a regular Si-N bond near the interface of nitrided SiO2 on Si(001), 1.5 Å into the amorphous SiO2 from interface 1, total charge 0, reaction: Si-N + NH3 → Si-NH2 + H-N / HISS (remark: one path at one site in one model; not checked against measurements) / energy change from the isolated neutral site and gaseous NH3 to the initial state 1.55 eV / energy at the top of the minimum-energy path relative to the unreacted neutral site and isolated NH3 2.37 eV / final-state energy relative to the isolated neutral site and gas-phase NH3 2.02 eV
regular Si-O bond near the interface of an orthorhombic Hf0.5Zr0.5O2(100) film on amorphous SiO2, 0.6 Å into the amorphous SiO2 from interface 1, total charge 0, reaction: among the atoms of Si-O + NH3, a step that breaks Hf-O, Hf-O and N-H and forms Hf-O and O-H / r2SCAN+rVV10 (remark: one path at one site in one model; not checked against measurements) / energy change from the isolated neutral site and gaseous NH3 to the initial state -1.82 eV / final-state energy relative to the isolated neutral site and gas-phase NH3 0.67 eV